Computed values

1. BeZr6I12 in R-3: DFT-HSE06 calculated smallest direct band-gap energy Eg,dir 1.45 eV
2. Cs4Mg3Cl10 in Cmce, No. 64: DFT-HSE06 calculated smallest direct band-gap energy Eg,dir 6.46 eV, bandgap calculated with spin–orbit coupling (SOC) 6.42 eV
3. GeSbS in Pnna: HSE06+D3 calculated smallest direct band-gap energy Eg,dir 2.28 eV, ρ 4.76 g/cm3, E_compound − E_competing phases 45 meV/atom
4. Li3BaYCd2Sb4 in P3m1: DFT-HSE06 calculated smallest direct band-gap energy Eg,dir 0.65 eV
5. Al6Sb4Te3 in R3, No. 146: DFT-HSE06 calculated smallest direct band-gap energy Eg,dir 2.10 eV
6. SrTaNbO4 in Pmc2_1, No. 26: DFT-HSE06 calculated smallest direct band-gap energy Eg,dir 2.43 eV, ρ 7.58 g/cm3, E_compound − E_competing phases 69 meV/atom
7. TmScRh2Te2 in I-42d: DFT-HSE06 (remark: 4f levels left out) calculated smallest direct band-gap energy Eg,dir 0.80 eV
8. K4Te3S3 in P1, No. 1: r2SCAN+rVV10 calculated smallest direct band-gap energy Eg,dir 1.18 eV